PBE gives gamma-CuBr [#216] (biaxial ε_∥ = -1%, (111) plane) (remark: doubtful) a strain component in the direction normal to (111) of 0.842 %.